* MgTiPt2Bi2 (I-42d): r²SCAN absolute value of the nuclear quadrupole coupling constant of titanium 3.74 MHz, max. NQR freq. (Ti) 0.802 MHz, bismuth electric field gradient (V<sub>zz</sub>) -9.37 ×10²¹ V/m², η<sub>Q</sub>(Bi) 0.57, absolute value of the nuclear quadrupole coupling constant of bismuth 95.6 MHz, max. NQR freq. (Bi) 15.5 MHz
* Ca<sub>3</sub>Ag<sub>7</sub>Zn<sub>4</sub> (C2/m): r²SCAN volume per atom 20.0 Å³ per atom
* ZrAuZn<sub>3</sub> (P2<sub>1</sub>/m): r²SCAN density of states at the Fermi energy including spin-orbit interaction 0.32 per eV per atom
* Rb<sub>2</sub>Bi(ClO<sub>4</sub>)<sub>5</sub> (P-1): r²SCAN elastic modulus c<sub>11</sub> 19.3 GPa, elastic modulus c<sub>12</sub> 10.4 GPa, elastic modulus c<sub>13</sub> 11.3 GPa, elastic modulus c<sub>22</sub> 28.0 GPa, elastic modulus c<sub>23</sub> 10.9 GPa, elastic modulus c<sub>33</sub> 29.0 GPa
* Y3In5 (Cmmm): r²SCAN volume per atom 25.6 Å³ per atom
* BaCu<sub>2</sub>O<sub>4</sub> (I4<sub>1</sub>/a): r²SCAN theoretical dE_g^dir/d ln V -1.07 eV, hydrostatic bulk modulus 110 GPa
* La<sub>2</sub>RuAl (P6<sub>3</sub>cm): r²SCAN average QTAIM charge of La 0.98 e, average QTAIM charge of Ru -2.03 e, average QTAIM charge of Al 0.06 e
* ZnMnSnF<sub>6</sub> (P-31c): r2SCAN+U θ<sub>CW</sub> 0.35 K
* Cr4GeSe8 (R-3m): r²SCAN magnetic polarization J 0.42 T, spin polarisation P(E<sub>F</sub>) 68 %
* C20H34N2NiO10 (P-1): r2SCAN+rVV10 opposite-spin valence band edge below the VBM 0.54 eV, opposite-spin CBM relative to the overall CBM 0.00 eV
* Ni5Pd7 (C2/m): r²SCAN Ni 3d PDOS at E<sub>F</sub> (states/eV/Ni atom) 0.96, Pd 4d PDOS at E<sub>F</sub> (states/eV/Pd atom) 0.49
* Ca<sub>8</sub>Pd<sub>2</sub>Sn (C2/m): r²SCAN first-neighbor distance r(Ca–Pd) 2.97 Å, first-neighbor distance r(Ca–Sn) 3.30 Å
* La<sub>3</sub>Mg<sub>2</sub>Au<sub>2</sub>Si<sub>4</sub> (Immm): r²SCAN volume per atom 22.6 Å³ per atom
* CoNi5 (Cmmm): r²SCAN unscreened Drude ħω_p 6.83 eV, minimum unscreened plasma energy over polarizations 6.57 eV, energy of the lowest plasmon mode 11.73 eV, plasmonic figure of merit −ε′/ε″ at 633 nm 0.50, total solar absorptance of an opaque surface 27 %, T<sub>lum</sub> (film thickness 10 nm) 17 %
* Sr<sub>2</sub>CuPdO<sub>4</sub> (P4/mmm): r2SCAN+U first-neighbor distance r(Cu–O) 1.94 Å, first-neighbor distance r(Pd–O) 2.04 Å, first-neighbor distance r(Sr–O) 2.63 Å
* Rh2MnPb (Fm-3m): r²SCAN ε<sub>1</sub> at 633 nm 2.5, optical dielectric constant (imaginary part, 633 nm) 17
* Ca<sub>3</sub>NiGa<sub>2</sub> (Pnma): r²SCAN electronic density of states at the Fermi level N(E<sub>F</sub>) 0.73 per eV per atom
* BaOs<sub>2</sub>P<sub>2</sub> (I4/mmm): r²SCAN unscreened Drude ħω_p 3.32 eV, minimum unscreened plasma energy over polarizations 2.10 eV, energy of the lowest plasmon mode 13.70 eV, total solar absorptance of an opaque surface 56 %, T<sub>lum</sub> (film thickness 10 nm) 40 %, spectral extent of optical hyperbolicity 0.18 eV
* Ag<sub>3</sub>TeF<sub>8</sub> (C222): r²SCAN ρ 4.48 g/cm3
* NbNi<sub>6</sub>Ge (P-6m2): r²SCAN average Bader volume of Nb 12.2 Å³, average Bader volume of Ni 11.2 Å³, average Bader volume of Ge 12.9 Å³
* half-Heusler LiAlSn: HSE theoretical smallest direct gap 1.70 eV, theoretical E<sub>g</sub> (with SOC) 0.30 eV, theoretical E<sub>g</sub>^dir (with SOC) 1.54 eV
* Sc<sub>2</sub>WNi<sub>9</sub> (P4/mmm): r²SCAN scandium electric field gradient (V<sub>zz</sub>) -0.08 ×10²¹ V/m², η<sub>Q</sub>(Sc) 0.00, absolute value of the nuclear quadrupole coupling constant of scandium 0.410 MHz, max. NQR freq. (Sc) 0.088 MHz, tungsten electric field gradient (V<sub>zz</sub>) 2.38 ×10²¹ V/m², η<sub>Q</sub>(W) 0.00
* HfNiCuIn (P-3m1): r²SCAN shear modulus 63.3 GPa, elastic modulus 165 GPa, Poisson's coefficient ν 0.31, ρ 10.7 g/cm3, hydrostatic bulk modulus 142 GPa, universal anisotropy index A^U 0.29
* SrNi2Rh (R-3m): r²SCAN magnetization M 0.19 μB/atom